First-principles data

r2SCAN+rVV10 gives Pnnm CaCl2(100) on I-42d CuInSe2(101) a W_sep of 0.454 J/m^2, a d_min (film–substrate) of 2.50 Å and an interface dipole Δ of 0.600 eV. DFT-r2SCAN gives amorphous Sc1O0.91N0.39 on GaN (remark: a learned potential made the glass) an insulator density of 3.66 g/cm3 and an ε∞ of the gate dielectric of 5.08.